Computed values

Crystal, Case, Theory, Remark, Energy of the transition state relative to the gas-phase reactant [eV]
elementary step SiH3N(CH3)2* → SiH2N(CH3)2* + H* on the Ni/Si-terminated NiSi(111) surface precovered by 1.9 Me-amd nm⁻², "1.54 nm² cell, Me-amd: N,N'-dimethylacetamidinate", r2SCAN+rVV10//rev-vdW-DF2, "the same calculation in rev-vdW-DF2 missed its lab check on clean surfaces' barriers; the layer rearranges into a higher form than its reference, and a lower one may exist; the search may have missed a lower arrangement of the layer", -0.79